Relaxed structures from a DFT study of the etch step *Al + *OH + HCl(g) → *Al-Cl + H2O(g) (HCl turning OH into H2O) on hydroxylated α-Al2O3(0001), with 5.1 terminal OH and 5.1 bridging OH per nm²

They can include metastable forms, forms that only their symmetry keeps from distorting, and reference structures, such as a clean host or a free molecule. Many lattices were held, and may come from another functional. Learned potentials proposed many of the starting structures, and made any amorphous part.

A slab (56 Al, 1 Cl, 27 H and 97 O atoms), relaxed in r2SCAN+rVV10 with the first 56 atoms held:
181
Lattice="12.5758 0 0 -6.2879 10.891 0 0 0 27.5" pbc="T T F"
H 12.078 0.426 6
H 7.579 1.984 6.002
H 3.086 3.545 6.004
H -1.402 5.098 6.001
H 6.686 6.653 6.001
H 2.189 8.203 6
H -2.3 9.76 6
O 7.993 1.371 6.608
O 3.509 2.935 6.607
O -0.982 4.489 6.608
O 7.103 6.043 6.608
O 2.608 7.594 6.608
O -1.886 9.149 6.608
O 6.199 10.703 6.608
H 1.772 1.181 8.071
H 9.855 2.739 8.071
H 5.36 4.297 8.069
H 0.868 5.855 8.068
H -3.622 7.409 8.069
H 4.464 8.963 8.069
H -0.028 10.52 8.068
Al 7.934 1.521 8.303
Al 3.443 3.078 8.303
Al -1.048 4.633 8.303
Al 7.036 6.189 8.303
Al 2.545 7.744 8.303
Al -1.947 9.3 8.302
Al 6.138 10.855 8.303
O 1.209 1.086 8.858
O 9.293 2.642 8.858
O 4.803 4.198 8.859
O 0.311 5.755 8.858
O -4.18 7.31 8.858
O 3.904 8.866 8.857
O -0.588 10.422 8.857
O 10.981 0.625 9.012
O 3.784 1.529 9.037
O 6.489 2.181 9.012
O -0.707 3.085 9.038
O 1.997 3.737 9.011
O 7.378 4.64 9.038
O -2.493 5.293 9.012
O 2.887 6.196 9.038
O 5.591 6.848 9.012
O -1.605 7.752 9.038
O 1.1 8.405 9.012
O 6.479 9.307 9.038
O -3.392 9.96 9.012
O 1.988 10.864 9.038
Al 5.336 1.127 9.858
Al 0.844 2.683 9.858
Al 8.929 4.239 9.858
Al 4.438 5.794 9.858
Al -0.054 7.351 9.858
Al -4.545 8.906 9.858
Al 3.539 10.462 9.858
Al 2.732 0.52 10.202
Al 10.817 2.076 10.201
Al 6.324 3.632 10.2
Al 1.833 5.188 10.2
Al -2.658 6.744 10.2
Al 5.426 8.3 10.201
Al 0.936 9.856 10.201
O 4.306 0.08 11.095
O 6.745 0.548 11.126
O 9.609 0.964 11.14
O -0.186 1.636 11.097
O 2.253 2.104 11.126
O 5.117 2.519 11.139
O 7.898 3.191 11.096
O 10.337 3.66 11.125
O 0.624 4.075 11.139
O 3.407 4.748 11.095
O 5.847 5.216 11.126
O 8.709 5.63 11.139
O -1.085 6.303 11.095
O 1.355 6.771 11.125
O 4.218 7.187 11.139
O 7 7.86 11.096
O -3.137 8.327 11.126
O -0.273 8.743 11.138
O 2.509 9.415 11.095
O 4.948 9.884 11.127
O -4.765 10.298 11.14
Al 12.561 0.004 11.955
Al 8.069 1.559 11.952
Al 3.578 3.116 11.952
Al -0.914 4.673 11.951
Al 7.17 6.229 11.951
Al 2.679 7.783 11.953
Al -1.812 9.339 11.953
Al 5.406 1.029 12.458
Al 0.913 2.587 12.458
Al 8.997 4.142 12.454
Al 4.506 5.7 12.457
Al 0.016 7.254 12.456
Al -4.476 8.811 12.457
Al 3.609 10.365 12.457
O 8.357 0.071 13.269
O 11.222 0.489 13.287
O 1.083 0.955 13.316
O 3.866 1.626 13.268
O 6.731 2.044 13.284
O 9.169 2.512 13.318
O -0.628 3.182 13.272
O 2.239 3.6 13.283
O 4.677 4.067 13.313
O 7.459 4.737 13.272
O -2.254 5.155 13.282
O 0.186 5.622 13.312
O 2.967 6.294 13.271
O 5.832 6.712 13.283
O 8.271 7.177 13.313
O -1.524 7.851 13.268
O 1.34 8.266 13.281
O 3.781 8.734 13.314
O 6.56 9.407 13.272
O -3.151 9.823 13.283
O -0.71 10.289 13.315
Al 2.657 0.514 14.213
Al 10.742 2.069 14.214
Al 6.246 3.626 14.209
Al 1.759 5.182 14.216
Al -2.73 6.739 14.209
Al 5.352 8.295 14.218
Al 0.862 9.847 14.216
Al 8.139 1.46 14.547
Al 3.646 3.02 14.546
Al -0.844 4.578 14.545
Al 7.235 6.134 14.544
Al 2.748 7.688 14.546
Al -1.742 9.244 14.548
Al -6.235 10.803 14.552
O 6.984 0.411 15.398
O 9.691 1.057 15.373
O 2.494 1.964 15.393
O 5.198 2.612 15.367
O -2.001 3.527 15.403
O 0.703 4.169 15.367
O 6.087 5.076 15.396
O 8.789 5.724 15.371
O 1.595 6.635 15.4
O 4.298 7.28 15.371
O -2.897 8.188 15.395
O -0.193 8.835 15.372
O 5.188 9.748 15.402
O -4.683 10.392 15.372
O -1.213 6.172 15.543
O 2.378 9.283 15.544
O -0.309 1.509 15.571
O 7.771 3.051 15.568
O 3.281 4.611 15.562
O 6.873 7.724 15.557
O -2.109 10.836 15.558
Al 5.538 1.066 16.11
Al 1.058 2.63 16.115
Al 9.122 4.175 16.09
Al 4.641 5.734 16.112
Al 0.147 7.288 16.11
Al -4.341 8.846 16.11
Al 3.739 10.399 16.113
H -1.756 6.077 16.345
H 1.836 9.181 16.346
H 11.697 1.417 16.355
H 7.205 2.938 16.353
H 2.731 4.497 16.358
H 6.324 7.616 16.353
H -2.663 10.731 16.352
O 5.477 1.228 17.802
O 1.067 2.83 17.803
O 4.6 5.894 17.805
O 0.037 7.411 17.802
O -4.401 8.989 17.804
O 3.627 10.501 17.804
Cl 9.078 4.28 18.194
H 5.928 0.653 18.42
H 1.485 2.231 18.421
H 4.999 5.277 18.419
H 0.427 6.794 18.421
H -3.969 8.394 18.416
H 4.061 9.914 18.422

A slab (56 Al, 1 Cl, 27 H and 97 O atoms), relaxed in r2SCAN+rVV10 with the first 56 atoms held:
181
Lattice="12.5758 0 0 -6.2879 10.891 0 0 0 27.5" pbc="T T F"
H 12.078 0.426 6
H 7.579 1.984 6.002
H 3.086 3.545 6.004
H -1.402 5.098 6.001
H 6.686 6.653 6.001
H 2.189 8.203 6
H -2.3 9.76 6
O 7.993 1.371 6.608
O 3.509 2.935 6.607
O -0.982 4.489 6.608
O 7.103 6.043 6.608
O 2.608 7.594 6.608
O -1.886 9.149 6.608
O 6.199 10.703 6.608
H 1.772 1.181 8.071
H 9.855 2.739 8.071
H 5.36 4.297 8.069
H 0.868 5.855 8.068
H -3.622 7.409 8.069
H 4.464 8.963 8.069
H -0.028 10.52 8.068
Al 7.934 1.521 8.303
Al 3.443 3.078 8.303
Al -1.048 4.633 8.303
Al 7.036 6.189 8.303
Al 2.545 7.744 8.303
Al -1.947 9.3 8.302
Al 6.138 10.855 8.303
O 1.209 1.086 8.858
O 9.293 2.642 8.858
O 4.803 4.198 8.859
O 0.311 5.755 8.858
O -4.18 7.31 8.858
O 3.904 8.866 8.857
O -0.588 10.422 8.857
O 10.981 0.625 9.012
O 3.784 1.529 9.037
O 6.489 2.181 9.012
O -0.707 3.085 9.038
O 1.997 3.737 9.011
O 7.378 4.64 9.038
O -2.493 5.293 9.012
O 2.887 6.196 9.038
O 5.591 6.848 9.012
O -1.605 7.752 9.038
O 1.1 8.405 9.012
O 6.479 9.307 9.038
O -3.392 9.96 9.012
O 1.988 10.864 9.038
Al 5.336 1.127 9.858
Al 0.844 2.683 9.858
Al 8.929 4.239 9.858
Al 4.438 5.794 9.858
Al -0.054 7.351 9.858
Al -4.545 8.906 9.858
Al 3.539 10.462 9.858
Al 2.732 0.52 10.202
Al 10.816 2.076 10.202
Al 6.324 3.632 10.201
Al 1.833 5.188 10.2
Al -2.658 6.744 10.2
Al 5.426 8.3 10.201
Al 0.935 9.856 10.2
O 4.306 0.08 11.095
O 6.744 0.548 11.125
O 9.608 0.964 11.14
O -0.187 1.636 11.097
O 2.252 2.104 11.125
O 5.117 2.519 11.138
O 7.899 3.191 11.097
O 10.337 3.66 11.126
O 0.624 4.075 11.139
O 3.407 4.748 11.095
O 5.846 5.216 11.126
O 8.709 5.631 11.138
O -1.085 6.303 11.095
O 1.355 6.772 11.124
O 4.218 7.187 11.139
O 7 7.86 11.096
O -3.137 8.327 11.125
O -0.273 8.743 11.138
O 2.509 9.416 11.095
O 4.948 9.884 11.126
O -4.765 10.299 11.139
Al 12.56 0.005 11.955
Al 8.068 1.559 11.954
Al 3.577 3.115 11.953
Al -0.914 4.673 11.952
Al 7.171 6.228 11.951
Al 2.679 7.784 11.952
Al -1.812 9.339 11.952
Al 5.404 1.03 12.457
Al 0.912 2.588 12.458
Al 8.997 4.141 12.455
Al 4.505 5.699 12.456
Al 0.016 7.254 12.455
Al -4.477 8.812 12.457
Al 3.609 10.367 12.457
O 8.357 0.072 13.271
O 11.22 0.489 13.287
O 1.083 0.956 13.315
O 3.866 1.628 13.268
O 6.73 2.043 13.284
O 9.169 2.513 13.321
O -0.629 3.182 13.275
O 2.238 3.601 13.284
O 4.676 4.068 13.313
O 7.459 4.738 13.271
O -2.255 5.154 13.283
O 0.186 5.622 13.312
O 2.966 6.294 13.27
O 5.831 6.712 13.283
O 8.27 7.178 13.313
O -1.524 7.851 13.267
O 1.339 8.266 13.281
O 3.78 8.735 13.312
O 6.559 9.408 13.271
O -3.152 9.822 13.282
O -0.711 10.289 13.315
Al 2.658 0.514 14.214
Al 10.742 2.07 14.219
Al 6.247 3.626 14.209
Al 1.759 5.182 14.216
Al -2.73 6.74 14.208
Al 5.352 8.297 14.215
Al 0.862 9.847 14.216
Al 8.138 1.46 14.549
Al 3.646 3.022 14.547
Al -0.845 4.579 14.546
Al 7.235 6.136 14.544
Al 2.748 7.689 14.544
Al -1.744 9.243 14.547
Al -6.235 10.804 14.551
O 6.982 0.411 15.399
O 9.689 1.059 15.378
O 2.493 1.966 15.392
O 5.198 2.613 15.37
O -2.003 3.531 15.409
O 0.703 4.171 15.37
O 6.086 5.077 15.396
O 8.789 5.726 15.37
O 1.596 6.636 15.399
O 4.297 7.283 15.368
O -2.899 8.188 15.395
O -0.194 8.836 15.375
O 5.188 9.749 15.399
O -4.685 10.393 15.371
O -1.214 6.175 15.539
O 2.377 9.285 15.542
O -0.312 1.511 15.567
O 7.767 3.052 15.563
O 3.282 4.613 15.565
O 6.873 7.725 15.559
O -2.114 10.836 15.551
Al 5.533 1.064 16.108
Al 1.056 2.63 16.114
Al 9.117 4.176 16.091
Al 4.642 5.739 16.111
Al 0.147 7.287 16.109
Al -4.341 8.848 16.11
Al 3.739 10.398 16.113
H 7.202 2.942 16.349
H -1.758 6.081 16.341
H 1.833 9.183 16.343
H -2.665 10.733 16.347
H 11.702 1.412 16.356
H 2.729 4.502 16.359
H 6.32 7.618 16.353
O 5.45 1.203 17.801
O 1.064 2.814 17.803
O 4.61 5.916 17.803
O 0.043 7.393 17.803
O -4.39 9.002 17.803
O 3.641 10.495 17.805
Cl 9.026 4.281 18.195
H 5.88 0.609 18.416
H 1.49 2.211 18.412
H 5.016 5.309 18.421
H 0.455 6.776 18.407
H -3.96 8.404 18.415
H 4.062 9.89 18.415
